Calculated properties

L10 TiRh; DFT-PBEsol; density of states within about 0.2 eV of the Fermi energy: 1.260 states/eV per atom; mean Fermi speed: 3.625 10⁵ m/s
hexagonal Zr₃InN₂ (P6₃/mmc); TM; density of states within about 0.4 eV of the Fermi energy: 0.484 states/eV per atom
In3Ga2P5 (I-4m2); rMGGAC; theoretical electronic band gap: 1.95 eV
hexagonal NiGaO₃ (P6₃/mmc), same cell size and shape as MnGaO₃; SCAN; density of states within about 0.2 eV of the Fermi energy: 0.268 states/eV per atom; spin polarization near the Fermi level: 100 %; maximum local spin moment: 1.153 μB
C2H6Br5SeTa (Cmc21); rVV10; mean atomic volume: 19.6 Å³/atom
hexagonal YRh₃Si₂ (P6/mmm); PET-OMat-S (machine-learned potential); mean atomic volume: 16.1 Å³/atom
CaAuGa6 (P4/mmm), at 20 GPa; r2SCAN+D3(BJ); density of states within about 0.2 eV of the Fermi energy: 0.120 states/eV per atom
Fe2SnSi (P4/mmm), on the lattice of Fe2GaSi; DFT-PBEsol; average nearest-neighbour interatomic distance: 2.371 Å; average distance from the Sn site to its 14 nearest neighbors: 2.638 Å
tetragonal TiCrIr₆ (P4/mmm); DFT-PBEsol; formation enthalpy: -0.46 eV per atom
orthorhombic ordered LaCuAl₀.₅Ga₂.₅ (Amm2), +2.4% [001] uniaxial strain; DFT-r2SCAN; mean atomic volume: 19.3 Å³/atom
tetragonal FeCoNi₂ (I4/mmm), under biaxial strain of +1.2% in the (001) plane; DFT-r2SCAN; a-axis lattice constant: 3.523 Å; lattice parameter c: 7.084 Å; density: 8.770 g cm⁻³; average nearest-neighbour interatomic distance: 2.491 Å; smallest first-neighbour distance of nickel: 2.491 Å; maximum distance from Ni to its first-shell neighbors: 2.498 Å
La3Mg4Lu (P4/mmm), +0.75% biaxial strain in the (001) plane; rev-vdW-DF2; density of states within about 0.2 eV of the Fermi energy: 1.054 states/eV per atom